Calculated properties

According to HISS, trigonal Ta3Cu2Al3(11-20) (P3m1, trigonal) (t_film = 8.7 Å) has a work function of 4.33 eV.

According to DFT (PBEsol), the (110) surface of Ru4GeSi3 (P4/mmm) (8.3 Å film) has a work function of 4.95 eV.

According to r2SCAN meta-GGA, the (101) surface of Y5PtAu4 (P4/mmm) (6.9 Å film) has a work function of 3.38 eV.

At the HSE06 hybrid DFT level, the (100) surface of Ti3Sn (I4/mmm) (8.0 Å film) shows a work function of 4.12 eV.

According to r2SCAN meta-GGA, a neutral Se vacancy defect (site 1 of 4) in a sheet of Hf3TaSe8 (36-site supercell) has a work function of 4.87 eV.

According to r²SCAN+SOC, the (10-11) surface of RuRh (P-3m1) (9.0 Å film) has a work function of 4.65 eV.

According to HSE06 hybrid DFT, tetragonal YTaGe(100) (P4/nmm, tetragonal) (t_film = 10.0 Å) has a work function of 3.83 eV.

At the HSE06 hybrid DFT level, the (100) surface of ZrNbNiSi2 (C2/m) (8.7 Å film) shows a work function of 3.74 eV.

At the DFT-LDA level, the (11-20) surface of SrCuAs (P-6m2) (10.4 Å film) shows a work function of 3.58 eV.

At the HSE06+D3(BJ) level, a two-dimensional (2D) nanosheet of monoclinic TiMo4S8Se2 (Cm, monoclinic) (2L) (remark: doubtful) shows a work function of 5.90 eV.

At the r²SCAN-L level, orthorhombic ScCoP(010) (Pnma, orthorhombic) (t_film = 9.3 Å) shows a work function of 3.89 eV.

At the HSE12s level, a film, in (101) orientation, of CaGe3 (about 13 Å thick, with tin in place of the outermost germanium) shows a work function of 4.06 eV.

According to DFT (PBEsol), rhombohedral Co3Cu(11-20) (R-3m, rhombohedral) (t_film = 4.9 Å) has a work function of 4.52 eV.

According to HSE06 hybrid DFT, tetragonal Pd5Cu4(110) (I4/mmm, tetragonal) (t_film = 17.0 Å) has a work function of 4.94 eV.

At the rev-vdW-DF2 level, orthorhombic La2PtPd2(100) (Immm, orthorhombic) (t_film = 12.4 Å) shows a work function of 3.38 eV.

At the r²SCAN+SOC level, the (001) surface of Ta4In (I4/m) (6.9 Å film) shows a work function of 3.66 eV.

At the DFT (PBEsol) level, tetragonal Ca4Pd2N(100) (I4/mmm, tetragonal) (t_film = 11.7 Å) shows a work function of 2.80 eV.

At the DFT (PBEsol) level, orthorhombic Mg2La3Au3Sn(010) (Amm2, orthorhombic) (t_film = 6.5 Å) shows a work function of 2.95 eV.

At the r2SCAN meta-GGA level, tetragonal Sc2MoSi2(100) (P4/mbm, tetragonal) (t_film = 13.3 Å) shows a work function of 3.71 eV.

According to DFT-LDA, monoclinic LaCoC(010) (P21/c, monoclinic) (t_film = 9.4 Å) has a work function of 2.81 eV.

According to HSE06 hybrid DFT, a film, in (001) orientation, of LaPd4Sn6 (thickness t ≈ 10 Å (ordered-cell indices)) has a work function of 4.51 eV.

At the HSE06 hybrid DFT level, the (100) surface of W2Co3Pt4 (C2/m) (12.1 Å film) (remark: doubtful) shows a work function of 4.18 eV.

According to HSE12s, the (110) surface of Sc4Ni2GaGe4 (C2/m) (3.8 Å film) has a work function of 3.69 eV.

According to optB88-vdW, a (100) film of ZrIrSi (about 13 Å thick) has a work function of 4.70 eV.